First-principles data

compound & symmetry & system & method & result & observed \\
\hline
stetindite (CeSiO4) & - & neutral vacancy on the Si sublattice (VSi) & HSEsol & M_tot(with vacancy) − M_tot(pristine) 2 Bohr magnetons & - \\
hexagonal ZrN & P63/mmc & - & r²SCAN & theoretical density 7.12 g/cm³; cohesion energy 7.05 eV per atom; DOS(EF) 0.198 per eV per atom & ZrN (NaCl type, Fm-3m): cohesive energy 7.25 eV per atom; ZrN (fcc, Fm-3m): density 7.35 g/cm³ \\